{"compound": "tetragonal thallium indium ditelluride", "method": "HSEsol", "net moment [μB per atom]": 0.00}
{"compound": "Sr3SbBr3", "space_group": "I4_132, no. 214", "method": "HSEsol", "net moment [μB per atom]": 0.00}
{"compound": "La2Mn2O3Se2", "space_group": "I4/mmm, no. 139", "method": "GGA-PBE", "net moment [μB per atom]": 0.00}
{"compound": "Yb3Mg3GaAl2", "space_group": "P-62m, no. 189", "method": "r²SCAN", "net moment [μB per atom]": 0.00}